orthorhombic Sr<sub>2</sub>BiO<sub>4</sub> (space group Pbam); r²SCAN; daylight through a 10 nm film 87 %; width of hyperbolic range 0.47 eV; mean interband ε2 from 800 to 2500 nm 0.00
CsZn3F9 (space group P6/mmm, no. 191); r²SCAN; daylight through a 10 nm film 91 %; width of hyperbolic range 0.00 eV; mean interband ε2 from 800 to 2500 nm 2.8